Computed values

Within r²SCAN+rVV10, trigonal HgGeTeO6 in P312, No. 149 is found to have a shear modulus of 41 GPa and a Young's modulus of 112 GPa.

Within DFT (r2SCAN), the (11-26) rhombohedral Ac4Ti3O12 surface in R-3, No. 148 is found to have a surface energy of 1.17 J/m2.

Within r²SCAN+rVV10, orthorhombic PbSn3O8 in Cmmm, No. 65 is found to have a density of 7.68 g/cm³, an energy above competing phases of 10 meV/atom and a cohesive energy of 4.74 eV/atom.

Within DFT (r2SCAN), hexagonal Hf3Si2N6 in P63/mmc, No. 194 is found to have a volume of 10.7 Å³/atom.